Q: What does GGA-PBEsol give for IrO2 in P42/mnm?
A: The spin moment of Ir is 0.00 μB.

Q: What does r2SCAN meta-GGA give for CsCl-type YIr?
A: The spin moment of Ir is 0.23 μB.